1. ScGa (Pm-3m), (110) surface, 9.5 Å film: DFT-PBEsol (remark: doubtful: it includes the strain energy of another functional's geometry) specific surface energy 1.33 J m⁻²